First-principles data

Within DFT (r2SCAN), Mn5As (Cmmm, no. 65) (remark: doubtful: it relaxed to a cell whose proportions differ from the given one's by over 8%) is found to have a longitudinal speed of sound in a polycrystal of 4.409 km/s, a transverse speed of sound in a polycrystal of 2.708 km/s and an elastic Debye temperature of 357.6 K.

Within PET-OMat-S (machine-learned potential), ScIrCoIn (F-43m, no. 216) is found to have a longitudinal speed of sound in a polycrystal of 4.735 km/s, a transverse speed of sound in a polycrystal of 2.444 km/s and an elastic Debye temperature of 322.4 K.

BaSrMg4As4 (C2/m, no. 12) was studied in DFT (r2SCAN), where its longitudinal speed of sound in a polycrystal equals 5.070 km/s, its transverse speed of sound in a polycrystal equals 3.100 km/s and its elastic Debye temperature equals 343.9 K.

Within DFT (r2SCAN), Cs4Ag2TaNbSe8 (F222, no. 22) is found to have a longitudinal speed of sound in a polycrystal of 2.246 km/s, a transverse speed of sound in a polycrystal of 1.200 km/s and an elastic Debye temperature of 120.6 K.

Ta3Co2Rh3 (Cmmm, no. 65) was studied in DFT-PBEsol, where its longitudinal speed of sound in a polycrystal equals 5.149 km/s, its transverse speed of sound in a polycrystal equals 2.542 km/s and its elastic Debye temperature equals 351.3 K.

Sc6BCSn2 (Fm-3m) was studied in DFT (r2SCAN), where its longitudinal speed of sound in a polycrystal equals 6.740 km/s, its transverse speed of sound in a polycrystal equals 4.241 km/s and its elastic Debye temperature equals 517.8 K.

SrCa3TeS3 (Amm2, no. 38) was studied in DFT-PBEsol, where its longitudinal speed of sound in a polycrystal equals 5.283 km/s, its transverse speed of sound in a polycrystal equals 3.116 km/s and its elastic Debye temperature equals 348.6 K.

Ta3CrRu4 (Im-3m, no. 229) was studied in PET-OMat-S (machine-learned potential), where its longitudinal speed of sound in a polycrystal equals 4.678 km/s, its transverse speed of sound in a polycrystal equals 1.950 km/s and its elastic Debye temperature equals 263.7 K.

Within DFT-PBEsol, Al2Ga4PAs5 (Pmm2) is found to have a longitudinal speed of sound in a polycrystal of 5.336 km/s, a transverse speed of sound in a polycrystal of 3.070 km/s and an elastic Debye temperature of 360.7 K.

Within DFT-PBEsol, Hf2Ta3VC4 (C2, no. 5) (remark: doubtful: it relaxed to a cell whose proportions differ from the given one's by over 8%) is found to have a longitudinal speed of sound in a polycrystal of 5.709 km/s, a transverse speed of sound in a polycrystal of 3.360 km/s and an elastic Debye temperature of 470.4 K.

La2LuNi2 (Cmmm, no. 65) was studied in DFT-PBEsol, where its longitudinal speed of sound in a polycrystal equals 3.170 km/s, its transverse speed of sound in a polycrystal equals 1.458 km/s and its elastic Debye temperature equals 171.7 K.

Ti2VCN2 (Imm2, no. 44) was studied in DFT-PBEsol, where its longitudinal speed of sound in a polycrystal equals 10.08 km/s, its transverse speed of sound in a polycrystal equals 6.011 km/s and its elastic Debye temperature equals 946.5 K.

Rb2NaHgF6 (Fm-3m) was studied in DFT-PBEsol, where its longitudinal speed of sound in a polycrystal equals 3.138 km/s, its transverse speed of sound in a polycrystal equals 1.279 km/s and its elastic Debye temperature equals 167.6 K.

BaSrCrTaO6 (F-43m, no. 216) was studied in Hartree-Fock (remark: not the ground state), where its longitudinal speed of sound in a polycrystal equals 7.055 km/s, its transverse speed of sound in a polycrystal equals 4.199 km/s and its elastic Debye temperature equals 587.9 K.

Sr2IrNi2 (Immm) was studied in DFT-PBEsol, where its longitudinal speed of sound in a polycrystal equals 3.808 km/s, its transverse speed of sound in a polycrystal equals 2.070 km/s and its elastic Debye temperature equals 252.9 K.

Within DFT-PBEsol, InGaAl2Sb4 (Cm, no. 8) is found to have a longitudinal speed of sound in a polycrystal of 4.169 km/s, a transverse speed of sound in a polycrystal of 2.334 km/s and an elastic Debye temperature of 248.2 K.

Within DFT-PBEsol, K2NaAu3C6 (C2/m, no. 12) is found to have a longitudinal speed of sound in a polycrystal of 3.708 km/s, a transverse speed of sound in a polycrystal of 2.022 km/s and an elastic Debye temperature of 241.6 K.

Sr2Zn3 (Immm, no. 71) was studied in DFT-PBEsol, where its longitudinal speed of sound in a polycrystal equals 3.304 km/s, its transverse speed of sound in a polycrystal equals 1.821 km/s and its elastic Debye temperature equals 206.1 K.

Within DFT-PBEsol, Y2Co2RhPb (C2/m, no. 12) is found to have a longitudinal speed of sound in a polycrystal of 4.328 km/s, a transverse speed of sound in a polycrystal of 2.101 km/s and an elastic Debye temperature of 269.4 K.

Ti6Ga2O (Fm-3m, no. 225) was studied in DFT-PBEsol, where its longitudinal speed of sound in a polycrystal equals 6.314 km/s, its transverse speed of sound in a polycrystal equals 3.211 km/s and its elastic Debye temperature equals 440.5 K.

LaIrRh (Imma, no. 74) was studied in DFT-PBEsol, where its longitudinal speed of sound in a polycrystal equals 4.406 km/s, its transverse speed of sound in a polycrystal equals 2.139 km/s and its elastic Debye temperature equals 271.3 K.

Within DFT-PBEsol, CsK2Ag3C6 (C2/m, no. 12) (remark: doubtful: it relaxed to a cell whose proportions differ from the given one's by over 8%) is found to have a longitudinal speed of sound in a polycrystal of 3.831 km/s, a transverse speed of sound in a polycrystal of 2.062 km/s and an elastic Debye temperature of 232.1 K.

Within BEEF-vdW, MgCd2ZnTe4 (Cm) is found to have a longitudinal speed of sound in a polycrystal of 3.242 km/s, a transverse speed of sound in a polycrystal of 1.643 km/s and an elastic Debye temperature of 167.8 K.

Within DFT-PBEsol, YNi3ZnAl (P2/m) is found to have a longitudinal speed of sound in a polycrystal of 5.677 km/s, a transverse speed of sound in a polycrystal of 3.063 km/s and an elastic Debye temperature of 419.4 K.